Simulation summary

Calculations on MgTa2Se6 in Imm2 with WC yield a volume per atom of 24.5 Å^3/atom.
With r²SCAN-L, we obtain for WNbSi4 in P4/nmm an average DOS within approximately ±0.4 eV of the Fermi level of 0.235 states/eV per atom.
With r2SCAN, we obtain for tetragonal Cs2N3I in P4/mbm (remark: doubtful) a directionally averaged hole effective mass (harmonic mean) of 4.566 mₑ.
With GAM, we obtain for HfZrNi4B4 in Cmmm (+3.6% shear strain between [001] and [010]) an average DOS within approximately ±0.2 eV of the Fermi level of 0.535 states/eV per atom, a strain-induced change in total energy of 8.937 meV atom⁻¹ and a σ_shear of 8.037 GPa.
Calculations on trigonal Hf2SnSe6 in P-3m1 (+1% biaxial strain in the (0001) plane) with PET-MAD-S 1.6+D3(BJ) (machine-learned potential) yield a volume per atom of 26.0 Å^3/atom.
Calculations on monoclinic TaCoRh in C2/m (-0.5% biaxial strain in the (001) plane) with PET-OMat-S (machine-learned potential) yield a volume per atom of 14.0 Å^3/atom.
Calculations on Li2LaInTe4 in P2/m with PET-MAD-S 1.6 (machine-learned potential) yield a frequency of the lowest Γ-point optical mode (negative values denote imaginary frequencies) of 33.77 cm-1.
With r2SCAN, we obtain for BaCaGe4S10 in P1 a ρ_calc of 3.538 g cm⁻³, a mean nearest-neighbour distance of 2.324 angstrom, a length of lattice vector a of 6.991 angstrom, a unit-cell parameter b of 7.001 angstrom, a c lattice constant of 8.251 angstrom and an average S-site bond length (first coordination sphere) of 2.375 angstrom.